| Crystal | Symmetry | System | Theory | Remark | Formation energy [eV per atom] |
|---|---|---|---|---|---|
| Co2ZrLaSiGe | P2/m | (1+1) SL | r²SCAN | - | -0.65 |
| CdHgSeS | R3m | 1 + 1 superlattice | SCAN+rVV10 | - | -0.32 |
| Pt2NbTaSe6Te2 | P3m1 | (2+2) SL | HSE06+D3(BJ) | doubtful: it includes the strain energy of another functional's geometry | -0.52 |
| Mn2HfAsP | Pmmn | (2+2) SL | PET-OMat-S (machine-learned potential) | - | -0.56 |
| K2LuLaF8 | P4/mmm | (1+1) SL | LDA | - | -3.88 |
| CoRhPtW | Ama2 | (1+1) SL | HSE06 | doubtful: it includes the strain energy of another functional's geometry | -0.24 |
| InNiTi | P6_3/mmc | - | PBEsol | - | -0.29 |
| VHfTe4 | P-3m1 | (1+1) SL | SCAN+rVV10 | - | -0.60 |